Q: What does r²SCAN give for monoclinic SrIn2Sn3 [No. 15]?
A: The interband ε2 (0.5 eV) is 138, the interband ε2 (0.75 eV) is 92, the interband ε2 (1 eV) is 59, the interband ε2 (1.25 eV) is 46, the interband ε2 (1.5 eV) is 36 and the interband ε2 (2 eV) is 25.

Task: estimate the r²SCAN result for orthorhombic ZrAgInSn [No. 47].
Answer: interband ε2 (3 eV) 14 and interband ε2 (5 eV) 12

Q: What does r²SCAN give for orthorhombic TiV2Co [No. 71]?
A: The interband ε2 (0.5 eV) is 40, the interband ε2 (0.75 eV) is 40, the interband ε2 (1 eV) is 41, the interband ε2 (1.25 eV) is 38, the interband ε2 (1.5 eV) is 37 and the interband ε2 (2 eV) is 30.

Q: What does r²SCAN give for Y4Rh2Ir [R-3m]?
A: The interband ε2 (3 eV) is 8.9 and the interband ε2 (5 eV) is 10.

Q: What does r²SCAN give for cubic LiNi4Cd [No. 216]?
A: The interband ε2 (0.5 eV) is 127, the interband ε2 (0.75 eV) is 73, the interband ε2 (1 eV) is 41, the interband ε2 (1.25 eV) is 32, the interband ε2 (1.5 eV) is 21 and the interband ε2 (2 eV) is 18.

Task: estimate the r²SCAN result for monoclinic Sr3Cu2In3 [No. 12].
Answer: interband ε2 (3 eV) 5.4 and interband ε2 (5 eV) 4.0

Task: estimate the r²SCAN+rVV10 result for tetragonal BaPd2Bi2 [No. 129].
Answer: interband ε2 (0.5 eV) 81, interband ε2 (0.75 eV) 38, interband ε2 (1 eV) 28, interband ε2 (1.25 eV) 18, interband ε2 (1.5 eV) 12 and interband ε2 (2 eV) 6.7

Task: estimate the r²SCAN+rVV10 result for orthorhombic HfTe3 [No. 63].
Answer: interband ε2 (3 eV) 7.2 and interband ε2 (5 eV) 9.5